When the elementary step NH3(ad) → NH2(ad) + H(ad) on acac-modified Rh(111) (ligand density 1.3 nm⁻²) (1.57 nm² cell, acac: acetylacetonate) is calculated with RPBE//rev-vdW-DF2 (remark: the clean surface's cell may differ in width), the change in apparent activation energy relative to the clean surface, both measured from the gas phase is -0.07 eV. When the dissociation of Ru(acac)3* into Ru(acac)2* and acac* on Ru(0001) with 7.5 preadsorbed H atoms per nm² (1.59 nm² cell, acac: acetylacetonate) is calculated with RPBE//rev-vdW-DF2 (remark: DFT didn't follow the whole path; the clean surface's value is doubtful), the change in apparent activation energy relative to the clean surface, both measured from the gas phase is 0.44 eV. When the reaction Mo(N(CH3)2)4* + O* → Mo(CH3NCH2)(N(CH3)2)3* + OH* on Mo(110) precovered with 4.6 O per nm² (1.75 nm² cell) is calculated with optB88-vdW//rev-vdW-DF2 (remark: the same calculation in rev-vdW-DF2 missed its lab check on clean surfaces' barriers; the clean surface's cell may differ in width), the change in apparent activation energy relative to the clean surface, both measured from the gas phase is 0.52 eV. We ran optB88-vdW//rev-vdW-DF2 on the reaction H2* → 2 H* on Al-terminated θ-CuAl2(001) precovered with 9.6 Cl per nm² (1.46 nm² cell) (remark: the same calculation in rev-vdW-DF2 missed its lab check on clean surfaces' barriers; the layer has a lower arrangement that the search missed; the saddle has no imaginary mode on a rigid slab; the surface itself rearranges; may include a further rebuilding of the surface; DFT didn't follow the whole path; it binds differently on the clean surface) and found that its change in apparent activation energy relative to the clean surface, both measured from the gas phase is 0.43 eV.